Relaxed structures from a DFT study of SiH3SiH2 adsorbed on Si-terminated Mo3Si(110) precovered with 8.9 Cl per nm²

They can include metastable forms and reference structures, such as a clean host or a free molecule. Learned potentials proposed many of the starting structures, and made any amorphous part.

A slab (Cl12H5Mo48Si26), relaxed in rev-vdW-DF2 with the first 32 atoms held:
91
Lattice="11.9807 0 0 -3.9936 11.2955 0 0 0 25" pbc="T T F"
Si 5.99 0 6
Si 9.984 1.412 6
Si 1.997 2.824 6
Si 5.99 4.236 6
Si -1.997 5.648 6
Si 1.997 7.06 6
Si 5.99 8.472 6
Si -1.997 9.884 6
Mo 0.499 0.706 6.865
Mo 3.494 0.706 6.865
Mo -0.499 3.53 6.865
Mo 8.486 3.53 6.865
Mo 4.493 6.354 6.865
Mo 7.488 6.354 6.865
Mo 0.499 9.178 6.865
Mo 3.494 9.178 6.865
Mo 7.987 0.706 7.729
Mo 5.99 2.118 7.729
Mo 3.994 3.53 7.729
Mo 1.997 4.942 7.729
Mo 0 6.354 7.729
Mo -1.997 7.766 7.729
Mo 7.987 9.178 7.729
Mo 5.99 10.589 7.729
Mo 1.498 2.118 8.594
Mo 10.483 2.118 8.594
Mo 6.489 4.942 8.594
Mo 9.485 4.942 8.594
Mo 2.496 7.766 8.594
Mo 5.491 7.766 8.594
Mo -1.498 10.589 8.594
Mo 1.498 10.589 8.594
Si 11.957 0.009 9.406
Si 8.005 2.819 9.421
Si 0.031 4.262 9.422
Si 3.977 5.632 9.432
Si 7.998 7.082 9.431
Si 0.019 8.446 9.431
Si 4.002 9.913 9.409
Si 3.995 1.438 9.457
Mo 6.516 0.799 10.333
Mo -1.455 6.419 10.318
Mo -2.534 9.136 10.302
Mo 6.538 9.248 10.332
Mo 9.422 0.625 10.413
Mo 5.445 3.467 10.383
Mo 2.542 3.577 10.425
Mo 1.482 6.273 10.461
Mo 1.981 0.681 11.125
Mo -0.015 2.135 11.092
Mo 10.014 3.591 11.107
Mo 8.026 4.975 11.11
Mo 6.011 6.343 11.094
Mo 4.024 7.779 11.065
Mo 2.008 9.21 11.075
Mo -0.029 10.595 11.085
Mo 7.607 2.316 12.005
Mo -0.485 7.924 12.017
Mo 7.64 10.73 12.016
Mo 3.715 5.062 12.098
Mo 8.452 7.709 12.093
Mo 4.265 10.323 12.15
Mo 4.348 2.053 12.164
Mo 0.371 4.718 12.154
Si 1.946 11.256 12.646
Si 10.027 1.482 12.715
Si 5.987 8.469 12.68
Si 6.213 4.325 12.805
Si 9.944 5.713 12.841
Si 1.999 7.261 12.753
Si -2.003 9.866 12.833
Si 1.724 2.503 12.919
Cl 3.635 3.534 14.014
H 8.568 7.721 14.007
Cl 10.97 0.118 14.289
Cl 8.614 2.192 14.314
Cl 3.466 6.622 14.259
Cl 0.63 8.049 14.318
Cl 5.127 0.683 14.475
Cl 0.653 4.883 14.45
Cl 4.018 10.171 14.524
Si 7.136 8.008 14.636
Cl 1.398 1.874 14.905
Cl 6.354 4.339 14.92
Cl 9.602 5.427 14.909
Cl -1.775 10.035 14.936
H 6.657 6.666 15.049
Si 7.445 9.057 16.717
H 7.824 10.489 16.785
H 8.469 8.205 17.392
H 6.119 8.839 17.372

A slab (Cl12H5Mo48Si26), relaxed in rev-vdW-DF2 with the first 32 atoms held:
91
Lattice="11.9807 0 0 -3.9936 11.2955 0 0 0 25" pbc="T T F"
Si 5.99 0 6
Si 9.984 1.412 6
Si 1.997 2.824 6
Si 5.99 4.236 6
Si -1.997 5.648 6
Si 1.997 7.06 6
Si 5.99 8.472 6
Si -1.997 9.884 6
Mo 0.499 0.706 6.865
Mo 3.494 0.706 6.865
Mo -0.499 3.53 6.865
Mo 8.486 3.53 6.865
Mo 4.493 6.354 6.865
Mo 7.488 6.354 6.865
Mo 0.499 9.178 6.865
Mo 3.494 9.178 6.865
Mo 7.987 0.706 7.729
Mo 5.99 2.118 7.729
Mo 3.994 3.53 7.729
Mo 1.997 4.942 7.729
Mo 0 6.354 7.729
Mo -1.997 7.766 7.729
Mo 7.987 9.178 7.729
Mo 5.99 10.589 7.729
Mo 1.498 2.118 8.594
Mo 10.483 2.118 8.594
Mo 6.489 4.942 8.594
Mo 9.485 4.942 8.594
Mo 2.496 7.766 8.594
Mo 5.491 7.766 8.594
Mo -1.498 10.589 8.594
Mo 1.498 10.589 8.594
Si 4.014 1.427 9.409
Si 7.966 2.821 9.444
Si 0.024 4.252 9.418
Si 4.008 5.623 9.387
Si 7.998 7.095 9.413
Si -0.032 8.492 9.434
Si 4.011 9.895 9.429
Si 7.977 11.272 9.438
Mo 2.561 3.603 10.325
Mo 1.461 6.306 10.304
Mo -1.455 6.432 10.318
Mo 6.548 0.746 10.379
Mo 9.45 0.661 10.401
Mo 5.442 3.44 10.418
Mo 6.53 9.241 10.427
Mo -2.58 9.146 10.463
Mo 1.995 0.732 11.078
Mo -0.011 2.131 11.071
Mo 10.007 3.597 11.084
Mo 8.034 4.989 11.102
Mo 6.001 6.331 11.071
Mo 3.96 7.739 11.086
Mo 2.006 9.162 11.111
Mo 0.04 10.623 11.093
Mo 7.643 2.26 12.045
Mo 0.456 4.883 12.021
Mo 3.599 5.158 12.002
Mo -0.335 7.853 12.016
Mo 4.297 1.847 12.146
Mo 8.3 7.558 12.144
Mo 4.455 10.418 12.066
Mo 7.47 10.826 12.138
Si 1.946 2.802 12.637
Si 6.022 4.321 12.727
Si -1.798 9.935 12.742
Si 10.059 1.768 12.831
Si -1.909 5.642 12.805
Si 1.971 7.02 12.848
Si 5.799 8.149 12.81
Si 2.021 11.221 12.801
Cl 5.9 10.602 14.04
Cl -2.939 11.037 14.25
Cl 7.219 3.374 14.327
Cl 4.4 4.864 14.303
Cl -0.641 8.83 14.322
Cl 1.215 3.692 14.43
Cl 8.345 7.838 14.442
Cl 4.158 1.749 14.51
Cl 5.297 7.789 14.806
Cl 10.301 2.143 14.883
Cl -1.773 5.387 14.881
Cl 2.047 7.197 14.948
Si 2.475 10.94 15.14
H 3.444 9.805 15.18
H 7.239 0.872 15.509
H -0.525 10.954 16.501
Si 0.866 10.54 16.828
H 0.885 9.095 17.196
H 5.341 0.049 17.995

A slab (Cl12H5Mo48Si26), relaxed in rev-vdW-DF2 with the first 32 atoms held:
91
Lattice="11.9807 0 0 -3.9936 11.2955 0 0 0 25" pbc="T T F"
Si 5.99 0 6
Si 9.984 1.412 6
Si 1.997 2.824 6
Si 5.99 4.236 6
Si -1.997 5.648 6
Si 1.997 7.06 6
Si 5.99 8.472 6
Si -1.997 9.884 6
Mo 0.499 0.706 6.865
Mo 3.494 0.706 6.865
Mo -0.499 3.53 6.865
Mo 8.486 3.53 6.865
Mo 4.493 6.354 6.865
Mo 7.488 6.354 6.865
Mo 0.499 9.178 6.865
Mo 3.494 9.178 6.865
Mo 7.987 0.706 7.729
Mo 5.99 2.118 7.729
Mo 3.994 3.53 7.729
Mo 1.997 4.942 7.729
Mo 0 6.354 7.729
Mo -1.997 7.766 7.729
Mo 7.987 9.178 7.729
Mo 5.99 10.589 7.729
Mo 1.498 2.118 8.594
Mo 10.483 2.118 8.594
Mo 6.489 4.942 8.594
Mo 9.485 4.942 8.594
Mo 2.496 7.766 8.594
Mo 5.491 7.766 8.594
Mo -1.498 10.589 8.594
Mo 1.498 10.589 8.594
Si 11.964 -0.001 9.402
Si 3.997 1.423 9.438
Si 7.994 2.819 9.438
Si 0.029 4.281 9.42
Si 3.967 5.682 9.427
Si 7.991 7.065 9.445
Si 4.005 9.88 9.445
Si 0.033 8.45 9.46
Mo 6.528 0.76 10.31
Mo 5.46 3.473 10.309
Mo 2.547 3.612 10.316
Mo -1.472 6.408 10.335
Mo -2.51 9.114 10.302
Mo 6.563 9.246 10.325
Mo 9.443 0.659 10.398
Mo 1.46 6.31 10.491
Mo 0.02 2.122 11.05
Mo 2.006 0.672 11.065
Mo 9.976 3.561 11.092
Mo 7.977 4.952 11.136
Mo 5.983 6.327 11.123
Mo 0.007 10.578 11.14
Mo 4.034 7.792 11.153
Mo 2.005 9.249 11.173
Mo 4.439 2.018 12.021
Mo 7.511 2.244 12.025
Mo 3.672 5.054 12.026
Mo 7.696 10.755 12.002
Mo 8.466 7.692 12.092
Mo -0.502 7.869 12.073
Mo 4.399 10.507 12.116
Mo 0.26 4.582 12.174
Si 2.001 2.741 12.636
Si 10.054 1.526 12.749
Si 6.067 8.529 12.668
Si 5.977 4.172 12.847
Si -1.989 9.872 12.836
Si 5.957 0.159 12.855
Si 9.887 5.638 12.85
Si 1.713 6.625 13.004
Cl 2.912 8.393 13.396
H 8.608 7.739 13.995
Cl 11.486 0.679 14.247
Cl 8.704 2.331 14.295
Cl 3.093 2.151 14.382
Cl 3.199 5.583 14.429
Cl 0.322 4.161 14.516
Cl 0.25 7.524 14.488
Cl 4.693 10.525 14.508
Si 7.149 7.909 14.61
Cl 9.503 5.444 14.925
H 6.682 6.538 14.943
Cl -1.8 10.138 14.934
Cl 1.55 11.099 14.883
Cl 6.078 4.155 14.966
H 7.486 10.522 16.609
Si 7.335 9.05 16.654
H 6.054 8.675 17.327
H 8.476 8.411 17.375

A slab (Cl12Mo48Si24), relaxed in rev-vdW-DF2 with the first 32 atoms held:
84
Lattice="11.9807 0 0 -3.9936 11.2955 0 0 0 25" pbc="T T F"
Si 5.99 0 6
Si 9.984 1.412 6
Si 1.997 2.824 6
Si 5.99 4.236 6
Si -1.997 5.648 6
Si 1.997 7.06 6
Si 5.99 8.472 6
Si -1.997 9.884 6
Mo 0.499 0.706 6.865
Mo 3.494 0.706 6.865
Mo -0.499 3.53 6.865
Mo 8.486 3.53 6.865
Mo 4.493 6.354 6.865
Mo 7.488 6.354 6.865
Mo 0.499 9.178 6.865
Mo 3.494 9.178 6.865
Mo 7.987 0.706 7.729
Mo 5.99 2.118 7.729
Mo 3.994 3.53 7.729
Mo 1.997 4.942 7.729
Mo 0 6.354 7.729
Mo -1.997 7.766 7.729
Mo 7.987 9.178 7.729
Mo 5.99 10.589 7.729
Mo 1.498 2.118 8.594
Mo 10.483 2.118 8.594
Mo 6.489 4.942 8.594
Mo 9.485 4.942 8.594
Mo 2.496 7.766 8.594
Mo 5.491 7.766 8.594
Mo -1.498 10.589 8.594
Mo 1.498 10.589 8.594
Si 4.008 1.434 9.415
Si 7.986 2.845 9.439
Si 0.026 4.252 9.421
Si 4.012 5.62 9.391
Si 7.999 7.093 9.42
Si -0.028 8.49 9.438
Si 4.018 9.896 9.433
Si 7.975 11.277 9.445
Mo 6.553 0.77 10.286
Mo 2.569 3.599 10.336
Mo 1.467 6.303 10.309
Mo -1.452 6.433 10.324
Mo 9.438 0.664 10.417
Mo 5.449 3.434 10.428
Mo 6.53 9.24 10.42
Mo -2.586 9.149 10.468
Mo 1.993 0.726 11.089
Mo -0.006 2.131 11.073
Mo 10.011 3.603 11.085
Mo 8.034 4.987 11.116
Mo 6.004 6.329 11.079
Mo 3.967 7.74 11.087
Mo 2.016 9.174 11.122
Mo 0.043 10.629 11.087
Mo 7.609 2.212 12.048
Mo 0.467 4.884 12.028
Mo 3.61 5.159 12.011
Mo -0.327 7.855 12.015
Mo 4.418 10.43 12.097
Mo 4.322 1.813 12.178
Mo 8.308 7.561 12.157
Mo 7.42 10.811 12.156
Si 1.953 2.791 12.645
Si 6.105 0.014 12.66
Si 6.038 4.296 12.739
Si 10.065 1.783 12.827
Si -1.9 5.642 12.812
Si 5.819 8.151 12.815
Si -1.813 9.933 12.752
Si 1.975 7.013 12.86
Cl 5.826 10.598 14.073
Cl -2.99 11.036 14.241
Cl 7.226 3.325 14.344
Cl 4.399 4.794 14.311
Cl -0.606 8.931 14.316
Cl 1.242 3.665 14.449
Cl 4.232 1.567 14.545
Cl 8.368 7.834 14.457
Cl 5.293 7.767 14.798
Cl 10.303 2.143 14.878
Cl -1.752 5.385 14.884
Cl 2.074 7.28 14.945
